crystal  symmetry  case  theory  remark  result
α-aluminum oxide  -  missing Al atom, charge 0, spin 3/2, about C3 symmetry, nucleus: Al with 6 O at 1.82 to 1.98 Å, 1.93 Å from the atom with the most spin, mean of 3 alike  PBEsol on HSE06 geometries  the ground state is unsure; the isotropic part lacks core polarization  isotropic ²⁷Al hyperfine coupling a -6.23 MHz; axial ²⁷Al hyperfine coupling b (A∥ = a + 2b) 0.34 MHz
gaseous AlH2(NEtMe2)  -  name: (ethyldimethylamine)dihydridoaluminium  binary-encounter-Bethe (BEB) theory on Hartree-Fock orbitals with an ωB97M-V threshold  not checked against measurements  peak total electron-impact ionization cross section 17.1 Å²; electron energy at the peak of the ionization cross section 68 eV
aqueous conversion of [ZnF(OH)(H2O)3] (trigonal bipyramidal, singlet) to [ZnF(OH)(H2O)4] (octahedral, singlet)  -  balanced by liquid water  r²SCAN-D4/SMD//B3LYP-D4 with no outer waters  not checked against measurements  standard Gibbs energy change at 25 °C 9.7 kJ/mol
gas-phase reaction SnMe3(OSiH3) → SnMe3 + OSiH3  -  -  a collision-limit estimate on CCSD(T)//PBE0-D3(BJ)  not checked against measurements  log10 of an upper bound on the high-pressure rate constant in s⁻¹ (200 °C) -30.1; log10 of an upper bound on the high-pressure rate constant in s⁻¹ (300 °C) -21.7; log10 of an upper bound on the high-pressure rate constant in s⁻¹ (400 °C) -15.7
single Mo adatom at an A step (with a square microfacet) of Rh(111)  -  -  transition-state theory on RPBE with PBEsol's prefactor  the same calculation in r2SCAN+rVV10 missed its lab check on barriers; the adatom is metastable, as it's lower once it enters or rearranges the surface; the prefactor is assumed, and may be tenfold off  rate per path of descending the step by exchange (25 °C) 3.8e+08 s⁻¹; rate per path of descending the step by exchange (100 °C) 2.4e+09 s⁻¹; rate per path of descending the step by exchange (250 °C) 1.9e+10 s⁻¹; rate per path of descending the step by exchange (400 °C) 6.2e+10 s⁻¹
AlMe2Cl adsorbate on pristine AlN(10-10)  -  coverage 1.08 per nm², intact  HSE06-D3//r²SCAN+rVV10  not checked against measurements; at best metastable, as a reacted form is lower in r2SCAN+rVV10  adsorption energy (against half a free [AlMe2Cl]2 molecule) -3.02 eV
C  Fd-3m  La on C's site  DD-RSH-CAM  -  distance from the La atom to its nearest neighbour, C (charge -1) 2.03 Å; displacement of the La atom from the lattice site (charge -1) 0.05 Å
diamond cubic silicon  -  vacancy paired with an As substitutional, charge 0, spin 1/2, about Cs symmetry, nucleus: Si with 4 Si at 2.35 to 2.36 Å, 3.83 Å from the atom with the most spin, mean of 2 alike  hybrid DFT (HSE06)  -  net spin on the atom (in its Voronoi cell) 0.037 electrons; net s spin on the atom (in its PAW sphere) 0.003 electrons; net p spin on the atom (in its PAW sphere) 0.013 electrons; net d spin on the atom (in its PAW sphere) 0.001 electrons